Q: What does r2SCAN give for MgZnGa5 (P4/mmm)?
A: The interband imaginary permittivity ε″ at 0.5 eV is 102, the interband imaginary permittivity ε″ at 0.75 eV is 80, the interband imaginary permittivity ε″ at 1 eV is 63, the interband imaginary permittivity ε″ at 1.25 eV is 44, the interband imaginary permittivity ε″ at 1.5 eV is 35 and the interband imaginary permittivity ε″ at 2 eV is 29.

Task: estimate the r2SCAN result for ZrTiPd4 (Cmcm, No. 63).
Answer: interband imaginary permittivity ε″ at 0.5 eV 63, interband imaginary permittivity ε″ at 0.75 eV 38, interband imaginary permittivity ε″ at 1 eV 31, interband imaginary permittivity ε″ at 1.25 eV 27, interband imaginary permittivity ε″ at 1.5 eV 24 and interband imaginary permittivity ε″ at 2 eV 20

Q: What does r2SCAN give for Nb2V3Pt (P6_3/mmc, No. 194)?
A: The interband imaginary permittivity ε″ at 3 eV is 18 and the interband imaginary permittivity ε″ at 5 eV is 12.

Q: What does r2SCAN give for La2Fe3Co (R-3m, No. 166)?
A: The interband imaginary permittivity ε″ at 0.5 eV is 59, the interband imaginary permittivity ε″ at 0.75 eV is 48, the interband imaginary permittivity ε″ at 1 eV is 45, the interband imaginary permittivity ε″ at 1.25 eV is 39, the interband imaginary permittivity ε″ at 1.5 eV is 31 and the interband imaginary permittivity ε″ at 2 eV is 24.

Task: estimate the r2SCAN result for Ti2FeNi9 (P4/mmm).
Answer: interband imaginary permittivity ε″ at 0.5 eV 31, interband imaginary permittivity ε″ at 0.75 eV 32, interband imaginary permittivity ε″ at 1 eV 45, interband imaginary permittivity ε″ at 1.25 eV 55, interband imaginary permittivity ε″ at 1.5 eV 62 and interband imaginary permittivity ε″ at 2 eV 39

Q: What does r2SCAN give for Y4RuGe8 (Pmm2, No. 25)?
A: The interband imaginary permittivity ε″ at 3 eV is 15 and the interband imaginary permittivity ε″ at 5 eV is 9.6.

Task: estimate the r2SCAN+rVV10 result for Ta2WTe6 (C2/m, No. 12).
Answer: interband imaginary permittivity ε″ at 3 eV 10 and interband imaginary permittivity ε″ at 5 eV 12

Q: What does r2SCAN give for YC2 (C2/m, No. 12)?
A: The interband imaginary permittivity ε″ at 0.5 eV is 32, the interband imaginary permittivity ε″ at 0.75 eV is 27, the interband imaginary permittivity ε″ at 1 eV is 19, the interband imaginary permittivity ε″ at 1.25 eV is 15, the interband imaginary permittivity ε″ at 1.5 eV is 12 and the interband imaginary permittivity ε″ at 2 eV is 9.3.

Q: What does r2SCAN give for Ca2MgCu3Sn4 (P-4m2)?
A: The interband imaginary permittivity ε″ at 0.5 eV is 44, the interband imaginary permittivity ε″ at 0.75 eV is 25, the interband imaginary permittivity ε″ at 1 eV is 17, the interband imaginary permittivity ε″ at 1.25 eV is 15, the interband imaginary permittivity ε″ at 1.5 eV is 21 and the interband imaginary permittivity ε″ at 2 eV is 14.

Q: What does r2SCAN give for YScGa2 (Amm2, No. 38)?
A: The interband imaginary permittivity ε″ at 0.5 eV is 34, the interband imaginary permittivity ε″ at 0.75 eV is 27, the interband imaginary permittivity ε″ at 1 eV is 24, the interband imaginary permittivity ε″ at 1.25 eV is 21, the interband imaginary permittivity ε″ at 1.5 eV is 19 and the interband imaginary permittivity ε″ at 2 eV is 16.

Task: estimate the r2SCAN result for ErIrGe2 (Immm, No. 71).
Answer: interband imaginary permittivity ε″ at 3 eV 14 and interband imaginary permittivity ε″ at 5 eV 11

Task: estimate the r2SCAN result for ScAl8 (I4/mmm).
Answer: interband imaginary permittivity ε″ at 3 eV 15 and interband imaginary permittivity ε″ at 5 eV 3.9

Q: What does r2SCAN give for Hf2RhAs (P2_1/m, No. 11)?
A: The interband imaginary permittivity ε″ at 0.5 eV is 52, the interband imaginary permittivity ε″ at 0.75 eV is 29, the interband imaginary permittivity ε″ at 1 eV is 24, the interband imaginary permittivity ε″ at 1.25 eV is 25, the interband imaginary permittivity ε″ at 1.5 eV is 20 and the interband imaginary permittivity ε″ at 2 eV is 16.

Task: estimate the r2SCAN result for Y2AgAu3Zn4 (P-4m2, No. 115).
Answer: interband imaginary permittivity ε″ at 3 eV 5.9 and interband imaginary permittivity ε″ at 5 eV 6.8

Q: What does r2SCAN give for CaHfZn2 (P4/mmm, No. 123)?
A: The interband imaginary permittivity ε″ at 3 eV is 11 and the interband imaginary permittivity ε″ at 5 eV is 5.6.

Q: What does r2SCAN give for VMoZn4 (F-43m, No. 216)?
A: The interband imaginary permittivity ε″ at 3 eV is 22 and the interband imaginary permittivity ε″ at 5 eV is 9.2.

Task: estimate the r2SCAN result for Sr2PtAuAl4 (Amm2).
Answer: interband imaginary permittivity ε″ at 3 eV 10 and interband imaginary permittivity ε″ at 5 eV 4.9

Q: What does r2SCAN give for SrTl3 (Pm-3m, No. 221)?
A: The interband imaginary permittivity ε″ at 0.5 eV is 86, the interband imaginary permittivity ε″ at 0.75 eV is 42, the interband imaginary permittivity ε″ at 1 eV is 33, the interband imaginary permittivity ε″ at 1.25 eV is 21, the interband imaginary permittivity ε″ at 1.5 eV is 14 and the interband imaginary permittivity ε″ at 2 eV is 5.8.

Task: estimate the r2SCAN result for IrGa2Al (Cmcm).
Answer: interband imaginary permittivity ε″ at 0.5 eV 41, interband imaginary permittivity ε″ at 0.75 eV 46, interband imaginary permittivity ε″ at 1 eV 29, interband imaginary permittivity ε″ at 1.25 eV 21, interband imaginary permittivity ε″ at 1.5 eV 16 and interband imaginary permittivity ε″ at 2 eV 16

Q: What does r2SCAN give for SrRh5P3 (Cmcm, No. 63)?
A: The interband imaginary permittivity ε″ at 3 eV is 14 and the interband imaginary permittivity ε″ at 5 eV is 6.3.

Task: estimate the r2SCAN result for Sr2IrPdN (P4/mmm, No. 123).
Answer: interband imaginary permittivity ε″ at 0.5 eV 26, interband imaginary permittivity ε″ at 0.75 eV 24, interband imaginary permittivity ε″ at 1 eV 22, interband imaginary permittivity ε″ at 1.25 eV 16, interband imaginary permittivity ε″ at 1.5 eV 11 and interband imaginary permittivity ε″ at 2 eV 9.9

Q: What does r2SCAN give for Zr12In3Ga (P4/mmm)?
A: The interband imaginary permittivity ε″ at 0.5 eV is 67, the interband imaginary permittivity ε″ at 0.75 eV is 66, the interband imaginary permittivity ε″ at 1 eV is 50, the interband imaginary permittivity ε″ at 1.25 eV is 39, the interband imaginary permittivity ε″ at 1.5 eV is 30 and the interband imaginary permittivity ε″ at 2 eV is 21.

Task: estimate the r2SCAN result for SrAu2ZnAl (I-4m2, No. 119).
Answer: interband imaginary permittivity ε″ at 3 eV 5.6 and interband imaginary permittivity ε″ at 5 eV 4.6

Task: estimate the r2SCAN+rVV10 result for SnTe2 (I4/mmm, No. 139).
Answer: interband imaginary permittivity ε″ at 3 eV 14 and interband imaginary permittivity ε″ at 5 eV 4.5

Task: estimate the r2SCAN result for NbIr2Cu (I4/mmm, No. 139).
Answer: interband imaginary permittivity ε″ at 3 eV 26 and interband imaginary permittivity ε″ at 5 eV 12

Task: estimate the r2SCAN result for LaRhSb (Pnma).
Answer: interband imaginary permittivity ε″ at 3 eV 13 and interband imaginary permittivity ε″ at 5 eV 8.7

Task: estimate the r2SCAN result for Ba3Mg2Zn4 (C2/m, No. 12).
Answer: interband imaginary permittivity ε″ at 3 eV 7.4 and interband imaginary permittivity ε″ at 5 eV 2.9

Q: What does r2SCAN give for CaLaPd5Ge2 (P4/mmm, No. 123)?
A: The interband imaginary permittivity ε″ at 0.5 eV is 47, the interband imaginary permittivity ε″ at 0.75 eV is 46, the interband imaginary permittivity ε″ at 1 eV is 31, the interband imaginary permittivity ε″ at 1.25 eV is 23, the interband imaginary permittivity ε″ at 1.5 eV is 18 and the interband imaginary permittivity ε″ at 2 eV is 19.

Q: What does r2SCAN give for YScAg (I4mm, No. 107)?
A: The interband imaginary permittivity ε″ at 0.5 eV is 54, the interband imaginary permittivity ε″ at 0.75 eV is 31, the interband imaginary permittivity ε″ at 1 eV is 21, the interband imaginary permittivity ε″ at 1.25 eV is 21, the interband imaginary permittivity ε″ at 1.5 eV is 16 and the interband imaginary permittivity ε″ at 2 eV is 18.

Task: estimate the r2SCAN result for Sc3BC3 (Cmcm, No. 63).
Answer: interband imaginary permittivity ε″ at 3 eV 7.7 and interband imaginary permittivity ε″ at 5 eV 8.5

Task: estimate the r2SCAN+rVV10 result for BaIr4Bi12 (Im-3, No. 204).
Answer: interband imaginary permittivity ε″ at 0.5 eV 25, interband imaginary permittivity ε″ at 0.75 eV 15, interband imaginary permittivity ε″ at 1 eV 19, interband imaginary permittivity ε″ at 1.25 eV 28, interband imaginary permittivity ε″ at 1.5 eV 36 and interband imaginary permittivity ε″ at 2 eV 33

Q: What does r2SCAN give for Y4RuAu (C2/c)?
A: The interband imaginary permittivity ε″ at 3 eV is 12 and the interband imaginary permittivity ε″ at 5 eV is 6.6.